{"formula": "KTh3As4", "sg": "R-3m", "xc": "r2SCAN meta-GGA", "ρ_calc [g/cm^3]": 7.21, "cohesive energy E_c [eV per atom]": 5.16, "electronic density of states at the Fermi level N(E_F) [per eV per atom]": 0.284}
{"formula": "La-Pd compound LaPd5", "sg": "#191", "xc": "r2SCAN meta-GGA", "ρ_calc [g/cm^3]": 10.07, "energy relative to competing phases [meV atom⁻¹]": -36, "cohesive energy E_c [eV per atom]": 4.67, "electronic density of states at the Fermi level N(E_F) [per eV per atom]": 0.99}
{"formula": "InSe with 20% GaSe, doped with 10^15 cm⁻³ Cd, grown at 650 °C with anion share 0.6", "xc": "VASP (PBEsol with hybrid band edges)", "remark": "an upper limit", "log₁₀ of the hole density in cm⁻³": 0.0000}
{"formula": "La-Y-Al compound LaY2Al4", "sg": "#71", "xc": "r2SCAN meta-GGA", "net spin moment [Bohr magnetons per atom]": 0.07}
{"formula": "hafnium zirconium oxide (HfZrO4)", "sg": "#115", "xc": "r2SCAN meta-GGA", "volume [Å³/atom]": 11.2}
{"formula": "barium iridium boride (BaIr3B2)", "sg": "#191", "case": "(10-10) surface plane", "xc": "DFT (PBE)", "electron work function [eV]": 2.62}
{"formula": "Dy2GeI2", "sg": "R-3m", "xc": "optB86b-vdW", "remark": "4f moments left out", "net spin moment [Bohr magnetons per atom]": 0.00}
{"formula": "lithium mercury cadmium chloride (Li8HgCd3Cl16)", "sg": "#6", "xc": "r2SCAN meta-GGA", "net spin moment [Bohr magnetons per atom]": 0.00}
{"formula": "Pd-Zr-Al compound Pd2ZrAl", "sg": "#166", "case": "no spin", "xc": "r2SCAN meta-GGA", "calculated energy band gap [eV]": 0.00, "observed": "Pd2ZrAl (Heusler, Fm-3m): band gap 0 eV (a metal, no gap)"}
{"formula": "Si: silicon with 2 B added and 3 Si removed, structure 276f26", "xc": "r2SCAN meta-GGA", "E − E_initial [eV]": 0.04}
{"formula": "Lu2Y2ON3(0 0 1) surface", "sg": "#123", "xc": "DFT (PBE)", "surface energy [J/m2]": 1.07}
{"formula": "La3WO6Cl3", "sg": "#176", "xc": "r2SCAN meta-GGA", "energy of the self-trapped electron level below the conduction band edge [eV]": 1.33, "self-trapping energy E_ST for electrons [eV]": 0.60, "depth of the self-trapped electron level on W [eV]": 1.33}
{"formula": "TaNb4Te2S2", "sg": "#8", "xc": "r2SCAN meta-GGA", "volume [Å³/atom]": 19.1}
{"formula": "4H-SiC grown at T = 1525 °C with anion share 0.8 and doped with Ga to 10^20.6 cm^-3", "xc": "VASP (PBEsol with hybrid band edges)", "log₁₀ of the hole density in cm⁻³": 15.52, "supersaturation of the dopant [eV]": 1.47}
{"formula": "potassium barium cerium arsenide (K2BaCe2As4)", "sg": "#166", "xc": "r2SCAN+rVV10", "ΔE_f [eV per atom]": -1.12}
{"formula": "magnesium bismuth iodide (Mg2BiI)", "sg": "#122", "xc": "HSE06 hybrid DFT", "calculated energy band gap [eV]": 1.55}
{"formula": "BaSiO3", "sg": "P212121", "xc": "HSE06 hybrid DFT", "calculated energy band gap [eV]": 6.48}
{"formula": "GaSe, doped with 10^15.3 cm⁻³ Be, grown at 600 °C with anion share 0", "xc": "Our DFT code (r2SCAN)", "log₁₀ of the hole density in cm⁻³": 15.16, "acceptor transition level relative to the VBM [eV]": 0.178, "log₁₀ of the charge carried by compensating defects in e per cm³": 14.24, "log10 dopant solubility [cm^-3]": 17.08, "supersaturation of the dopant [eV]": -0.450}
{"formula": "lanthanum magnesium iron hydride (LaMgFeH7)", "sg": "#166", "xc": "r2SCAN meta-GGA", "ΔE_f [eV per atom]": -0.43}
{"formula": "iridium silicide (Ir2Si)", "sg": "#225", "case": "(2 1 0) surface plane", "xc": "DFT (PBE)", "electron work function [eV]": 5.26}
{"formula": "TiAs", "sg": "P63/mmc", "case": "(10-10) surface", "xc": "r2SCAN meta-GGA", "electron work function [eV]": 4.38}
{"formula": "gahnite (ZnAl2O4)", "xc": "r2SCAN meta-GGA", "ρ_calc [g/cm^3]": 4.62, "energy relative to competing phases [meV atom⁻¹]": -66, "cohesive energy E_c [eV per atom]": 5.76, "observed": "density 4.6083 g/cm³ (gahnite, X-ray density)"}
{"formula": "Heusler Ni2TaGa", "xc": "r2SCAN meta-GGA", "calculated energy band gap [eV]": 0.00}
{"formula": "fluorite ThO2", "xc": "the RPA on a surface (on PBE's orbitals, with r2SCAN+rVV10's relaxation)", "E_surf (RPA) [J/m2]": 1.07}